Compound & Space group & System & observed & Theory & Result \\
\hline
Cu3Zn(OH)6Cl2 & R-3m & - & - & r²SCAN+rVV10 & density 3.82 g/cm³; energy above competing phases -9 meV/atom; cohesive energy 3.72 eV/atom \\
K2Cu3CdSe4 & P42/mcm & - & - & r2SCAN & density 5.02 g/cm³; energy above competing phases 43 meV/atom; cohesive energy 3.15 eV/atom; states at Fermi level 0.50 per eV per atom \\
Co2TeO6 & P312 & - & - & r²SCAN+U & density 6.25 g/cm³; energy above competing phases 55 meV/atom \\
Li3Si & Cmmm & - & - & PBE & density 1.29 g/cm³; energy above competing phases 47 meV/atom; cohesive energy 2.56 eV/atom; states at Fermi level 0.26 per eV per atom \\
BaCrO2 & P4/mmm & - & - & r²SCAN+U+rVV10 & density 5.98 g/cm³; energy above competing phases 69 meV/atom \\
Lu2RhAuSb2 & I-42d & - & - & PBE & density 10.47 g/cm³; energy above competing phases -51 meV/atom; cohesive energy 4.66 eV/atom; states at Fermi level 0.01 per eV per atom \\
Ba2ZnP2 & Ibam & - & - & PBE & density 4.63 g/cm³; energy above competing phases -50 meV/atom; cohesive energy 3.30 eV/atom \\
TlCuSe & P4/nmm & - & - & r²SCAN+rVV10 & density 8.61 g/cm³; energy above competing phases 26 meV/atom; cohesive energy 3.35 eV/atom \\
NiP3 & Im-3 & - & density 4.212 g/cm³ (x-ray) & PBE & density 4.19 g/cm³; energy above competing phases -28 meV/atom; cohesive energy 4.13 eV/atom; states at Fermi level 0.50 per eV per atom \\
Bi2AlS2Br5 & P-1 & - & - & r²SCAN+D4 & density 4.64 g/cm³ \\
YNiTe & P4/nmm & - & - & PBE & density 7.37 g/cm³; energy above competing phases 249 meV/atom; cohesive energy 4.52 eV/atom; states at Fermi level 0.58 per eV per atom \\
SrAg3Al2 & P6/mmm & - & - & r2SCAN & density 6.24 g/cm³; energy above competing phases 52 meV/atom; cohesive energy 3.16 eV/atom; states at Fermi level 0.41 per eV per atom \\
CsTi2Cl7 & P21/m & - & - & r2SCAN & density 2.86 g/cm³; energy above competing phases -15 meV/atom; cohesive energy 3.96 eV/atom \\
CsFeTiO4 & I-4 & - & - & r²SCAN+U & density 3.42 g/cm³; energy above competing phases 24 meV/atom \\
β-Co(OH)2 & - & - & density 3.81 g/cm³ (β, C6 type) & r2SCAN & density 3.86 g/cm³; energy above competing phases 50 meV/atom; cohesive energy 4.07 eV/atom \\
TmNi2B2 & C2/c & without spin polarization & - & PBE & density 8.59 g/cm³; states at Fermi level 0.50 per eV per atom \\